Calculated properties

ruthenium (space group P63/mmc), stretched along [0001] with all other stress components relaxed to a constant 4 GPa hydrostatic pressure, stress and strain in excess of their hydrostatic values | r²SCAN (remark: past the first instability in r2SCAN) | shortest Ru-Ru distance (among the unstrained crystal's neighbours, at the highest stress) 2.62 Å | longest Ru-Ru distance (among the unstrained crystal's neighbours, at the highest stress) 2.92 Å